NbSn$_2$S$_2$Se$_4$ (P3m1), -1.2% isotropic strain within the (0001) plane by WC => DOS within ~0.2 eV of E$_F$ 0.536 states/eV per atom
C4H5NO4S (P-1), +2% biaxial strain in the (100) plane, other dimensions held by rVV10 => harmonic average of the effective mass of holes over crystal directions 4.258 m0, strain energy per atom 0.674 meV per atom, mean in-plane normal stress in the tension-positive convention 0.499 GPa
SrLaFeSnO$_6$ (Pc) by PET-OMat-S (machine-learned potential) (remark: not the ground state; without LO-TO splitting) => highest-frequency Γ mode without LO–TO splitting 661 cm⁻¹
Cr$_3$Hf$_2$Ta$_3$C$_8$ (P2/m), ε = +4.5% along [001], all other strain components zero by DFT-PBEsol => largest on-site spin moment 1.764 μ_B, σ (uniaxial, tension positive) 21.22 GPa
MgNi$_2$O$_4$ (Cmcm) by DFT-HSE06 => largest on-site spin moment 0.962 μ_B
Y$_2$Ga$_2$Ge$_2$N (I4/mmm), at 2.5 gigapascals by DFT (LDA) => DOS within ~0.2 eV of E$_F$ 0.403 states/eV per atom
Na$_3$ScCl$_6$ (R3) by SCAN (remark: doubtful) => harmonic average of the effective mass of holes over crystal directions 5.143 m0
CaLaRu$_4$Ge$_4$ (P4/mmm) by WC => DOS within ~0.2 eV of E$_F$ 0.503 states/eV per atom
In6WO12 (R-3), +2.4% biaxial strain in the (10-10) plane by DFT-PBEsol => strain energy per atom 9.533 meV per atom, mean in-plane normal stress in the tension-positive convention 5.058 GPa
Cs$_4$Au$_2$AsP (Amm2), -0.8% [100] uniaxial strain by DFT-r2SCAN => conduction-band effective mass 0.41 m0
LaPdZn (Pnma), +1% [001] uniaxial strain by BEEF-vdW => calculated bandgap 0.00 eV
Rh$_6$Pt (C2/m), -0.8% [010] uniaxial strain by DFT-PBEsol => atomic volume 13.7 Å3/atom
Pt$_3$Zn$_4$ (R$\bar{3}$m) by PBEsol+SOC => calculated bandgap 0.00 eV
MgCd$_2$Zn$_2$O$_5$ (P1), -3% (001) biaxial strain, out-of-plane dimension fixed by DFT-HSE06 => calculated minimum direct band gap 2.046 eV
LaAu2Zn2 (I4/mmm) by MACE-MPA-0 (machine-learned potential) => lowest optical phonon frequency at Γ (imaginary shown as negative) 49.88 cm⁻¹
MgSiB$_4$ (Cmmm) by DFT-HSE06 => DOS within ~0.4 eV of E$_F$ 0.121 states/eV per atom